Calculated properties

(1-102)-oriented α-Al2O3 with 0.8 HBr/nm² adsorbed on a previously adsorbate-free surface (lateral cell area of 1.22 nm²) was studied in r²SCAN+rVV10 (remark: from a provisional projection), where its ICOHP_avg,before of retained Al–O back bonds for surface Al that ends up bonded to 1 added Br equals -5.00 eV and its ICOHP_avg,after of retained Al–O back bonds for surface Al coordinated by 1 added Br equals -4.07 eV.